crystal	functional	remark	log10 kf(200 °C) in s⁻¹	log10 kf(300 °C) in s⁻¹	log10 kf(400 °C) in s⁻¹
loss of one F atom from adsorbed SiHF to the Ru(0001) surface, leaving SiH* and F*	harmonic transition-state theory on RPBE//rev-vdW-DF2	a bond is so stretched that an adsorbate may be little more than its pieces; the barrier may be far too high, as the path may not begin at the reactant's lowest pose	-4.1	-1.1	1.0